DFT results

According to r2SCAN, an In atom (bonded to 5 O; 3.79 Å from the defect) at interstitial H (charge -1; as a hydroxyl; nearest metals In at 2.6 Å, In at 2.6 Å, Ga at 2.7 Å, Ga at 2.8 Å and In at 2.8 Å) in amorphous InGaZnO4 of low density (5.24 g/cm³) (remark: not checked against measurements; a learned potential made the glass; metals trap two of the electrons, and in HSE06 such forms are almost never as stable as charge +1; without the cell's charged background, about 0.2 eV higher per unit of positive charge; with the core hole its sign may differ) has an In 1s binding energy shift in the initial-state approximation, relative to the In mean in the pristine film of -0.17 eV and an In 1s BE shift (initial state only, same atom, defective minus pristine) of -0.10 eV.